[DFT-r2SCAN] Zr3NbC2N2 (R-3m), neutral Zr vacancy (next to 3 C and 3 N), 32-atom cell: density of states within about 0.4 eV of the Fermi level = 0.266 states/eV per atom
[DFT-PBEsol] Sc5GeS4, (110)-cut slab, ~12 Å thick ({210} of the parent cubic lattice): density of states within about 0.2 eV of the Fermi level = 0.477 states/eV per atom
[AM05] PtAuSn4 (P4/mmm): density of states within about 0.2 eV of the Fermi level = 0.421 states/eV per atom
[OFR2] CoCu2Al2 (I4/mmm): density of states within about 0.4 eV of the Fermi level = 0.730 states/eV per atom, spin polarisation near the Fermi level = -49.77 %, largest spin moment on one atom = 1.588 μB
[HSE06+D3] Na2H6PtO6 (P-3), ultrathin sheet, 1-layer slab: height between the outermost atoms = 3.681 Å, lattice constant a = 5.713 Å
[r²SCAN+SOC] Zr4V8W4C7N (Fmm2) (remark: doubtful: it includes the strain energy of another functional's geometry): formation energy = -0.44 eV per atom
[DFT-PBEsol] intermetallic Ag3In (C2/m), Cd_In center, 1-in-8 replacement: substitution energy = -0.02 eV
[DFT-PBEsol] CdAt2, V_Cd^× center in a sheet, supercell size: 36 atoms (remark: doubtful): work function = 5.80 eV
[DFT-PBEsol] intermetallic Pd3In (Pm-3m), As_In center, 1-in-8 replacement: density of states within about 0.4 eV of the Fermi level = 0.725 states/eV per atom
[DFT-HSE06] Sr2MnGe2O7 melilite, Ge_Sr^× center, supercell size: 48 atoms: mean outward shift of the defect site's first shell of neighbours = 0.094 Å, largest shift of a host atom = 0.343 Å
[DFT-r2SCAN] intermetallic HfAuAl (P63/mmc), V_Hf^× center, 36-atom supercell, referenced to the pure elements (remark: doubtful: the cell's symmetry or starting geometry may have kept it from a lower structure): formation energy = 1.08 eV
[MS0] AgBC4N4 (P-43m), Cr substituting for B, 1 in 4: net spin moment of the cell = 3 μB, largest spin moment on one atom = 2.737 μB
[DFT-HSE06] intermetallic FeRh2Al8, (001)-cut slab, thickness ≈ 11 Å, indices referred to the ordered cell, In substituted for the outermost Al (remark: doubtful): spin polarisation near the Fermi level = 14.10 %, largest spin moment on one atom = 2.160 μB
[DFT-r2SCAN] intermetallic La5Ir2Sn (Fmmm), Pb_Sn center, 1-in-4 replacement: density of states within about 0.4 eV of the Fermi level = 0.905 states/eV per atom
[mBEEF] intermetallic TiVPt6 (P4/mmm): density of states within about 0.4 eV of the Fermi level = 0.634 states/eV per atom, spin polarisation near the Fermi level = 42.17 %, largest spin moment on one atom = 1.872 μB
[r²SCAN+SOC] intermetallic Ba2Pd4CuSn3 (P-4m2), Sr_Ba center, 1-in-8 replacement: density of states within about 0.4 eV of the Fermi level = 0.539 states/eV per atom
[WC] lanthanum palladium phosphide (La2Pd6P), (0001)-cut slab, roughly 11 angstroms thick, using the ordered phase's crystallographic axes: density of states within about 0.2 eV of the Fermi level = 0.413 states/eV per atom
[DFT-r2SCAN] Bi2InS4I (C2/m), Sb_S center (next to 1 Bi and 2 In), 1-in-24 replacement: net spin moment of the cell = 1 μB, largest spin moment on one atom = 0.205 μB
[r²SCAN+SOC] intermetallic Hf3Nb6Al5Hg (Amm2), middle pair: density of states within about 0.4 eV of the Fermi level = 0.670 states/eV per atom
[PET-MAD-S 1.6 (machine-learned potential)] intermetallic Sc3RuGa2Zn3 (P-62m): bulk modulus = 84 GPa
[DFT (LDA)] ordered In0.5Ga0.5AlBP3 (P1): mean electron effective mass = 0.34 electron masses
[AM05] intermetallic Ta2RuCo5 (Cmmm): density of states within about 0.4 eV of the Fermi level = 1.151 states/eV per atom
[DFT (LDA)] rubidium beryllium chloride (RbBeCl3) (Cmc21): calculated band gap = 4.74 eV
[HSE12+SOC] InAl5N3P3 (P3m1): density of states within about 0.4 eV of the Fermi level = 0.041 states/eV per atom
[r²SCAN+D3(BJ)-ATM] magnesium molybdenum oxide (MgMo2O5) (Cmcm), S_O center (next to 1 Mg and 3 Mo), 1-in-30 replacement (remark: doubtful: the cells may differ in a second way, such as a distortion that only some of them made, so their differences needn't come from the stated change): substitution energy = 2.01 eV
[DFT-PBEsol] intermetallic Pt5NiCu6 (Immm), (001) surface plane, thickness t = 11.4 Å: mean distance to the nearest neighbour = 2.557 Å, distance between the film's outermost nuclei = 9.477 Å, shortest distance between two atoms = 2.519 Å
[BLYP+D3(BJ)] strontium calcium oxide (SrCa5O6) (C2/m): calculated band gap = 3.64 eV
[MACE-MPA-0 (machine-learned potential)] ordered Ir2Si0.75Ge0.25 (Pm): formation energy = -0.37 eV per atom
[DFT-PBEsol] intermetallic Ca2Pd2Cu, (100)-cut slab, roughly 7 angstroms thick, using the ordered phase's crystallographic axes: calculated band gap = 0.00 eV
[DFT-HSE06] intermetallic Ni3Fe3Cu2 (Cmmm): longitudinal speed of sound in a polycrystal = 4.594 km/s, transverse speed of sound in a polycrystal = 2.633 km/s, elastic Debye temperature = 381.3 K
[DFT-HSE06] Co2TeO3Cl2 (P21/m), sheet, 2 layers: electron affinity = 4.76 eV
[HISS] niobium nickel silicide (NbNi2Si2) (I4/mmm), (100) surface plane, thickness t = 5.4 Å: density of states within about 0.2 eV of the Fermi level = 0.545 states/eV per atom